Formula, Space group, System, Method, Shear modulus [GPa], Young's modulus [GPa], observed
MgIrSn, F-43m, -, GGA-PBEsol, 36, 97, -
K₃GeClF₆, "P6₃mc, No. 186", -, r²SCAN, 13, 34, -
K₂GeF₆, "P6₃mc, No. 186", -, r²SCAN, 15, 39, -
Li₂BeF₄, "I4̄2m, No. 121", -, r2SCAN+rVV10, 16.4, 43.9, -
SrAu₂O₄, "I4₁/a, No. 88", -, r²SCAN, 45, 119, -
Li₂Mg₂In, "R3̄m, No. 166", -, GGA-PBEsol, 24, 59, -
ordered TaNiGe₀.₁₂₅Si₀.₈₇₅, "Pm, No. 6", -, r²SCAN, 98, 258, -
YZn₂In, "Fm3̄m, No. 225", -, r²SCAN, 19.8, 54.3, -
Zr₂Pd₂GaBi, "I4̄2d, No. 122", -, r²SCAN, 53, 140, -
UTc₃C, "Pm3̄m, No. 221", -, GGA-PBEsol, 125, 326, -
CoNiBeSi, "P4/nmm, No. 129", -, r²SCAN, 110, 283, -
ordered Sr₀.₅Ca₀.₅TiO₃, "Pmn2₁, No. 31", spin polarisation off, r2SCAN+rVV10, 97.3, 247, -
K2AlF5, P4/mmm, -, r2SCAN+rVV10, 20, 50, -
rock-salt ThC, -, -, r2SCAN+rVV10, 79, 200, -
NbCu2Ga5, I4/mmm, -, r²SCAN, 54, 140, -
Li₂ZnI₄, "I4̄, No. 82", -, r2SCAN+rVV10, 7.1, 18.4, -
MoNi₂B, "Pnma, No. 62", -, r²SCAN, 109.3, 291, -
LuScNi₂B₈, "Amm2, No. 38", -, r²SCAN, 156, 377, -
wurtzite LiCl, -, -, r²SCAN, 9.3, 24.9, "LiCl (NaCl structure, Fm-3m): Young's modulus 47.97 GPa (polycrystal, 298 K, Voigt-Reuss-Hill average of single-crystal constants, from single-crystal elastic constants); LiCl (rock salt, Fm-3m): shear modulus 20.04 GPa (300 K, Hill average of measured single-crystal constants, ultrasonic pulse)"
Lu2O3, R-3c, -, r²SCAN, 76, 198, "Lu2O3 (Ia-3): Young's modulus 178 GPa (ceramic); Lu2O3 (Mn2O3 type, Ia-3): shear modulus 69.31 GPa (polycrystal, 293 K, 96% dense, resonance)"
NaLiSiS₃, "Cc, No. 9", -, r²SCAN, 15, 39.4, -
Nb₁₂Ge₃Sb, "Fm3̄, No. 202", -, r²SCAN, 67, 178, -
GdNi₄B₄, "P4₂/n, No. 86", -, r²SCAN, 79, 210, -
Al₂O₃, "Pbcn, No. 60", -, r²SCAN, 164, 406, "Al2O3 (corundum, R-3c): shear modulus 163.2 GPa (298 K, isotropic average); Al2O3 (phase not stated): Young's modulus 400 GPa (platelets)"
LaTaO₄, "C2/c, No. 15", -, r²SCAN, 60, 157, -
Pb₂OF₂, "P4₂/nmc, No. 137", -, r²SCAN, 18, 46, -
RaI₂, "Fm3̄m, No. 225", -, r2SCAN+rVV10, 7.5, 20.3, -
Ni3B, Pnma, -, r²SCAN, 89.5, 240, -
ScNiC2, Amm2, -, r²SCAN, 104.6, 263, -
BaHf(BO₃)₂, "R3̄, No. 148", -, r²SCAN, 43, 113, -
LiLu₃SiS₇, "P6₃, No. 173", -, r2SCAN+rVV10, 39.7, 101, -
V3CAs, Cmcm, -, r²SCAN, 86, 225, -